{"formula": "W3Hf3CN5", "sg": "P3m1", "xc": "PET-OMat-S (machine-learned potential)", "c44 [GPa]": 172.4, "ν_VRH": 0.322, "longitudinal wave velocity of the polycrystalline aggregate [km/s]": 5.555, "polycrystalline shear wave velocity [km/s]": 2.850, "Debye characteristic temperature from elastic data [K]": 426.5}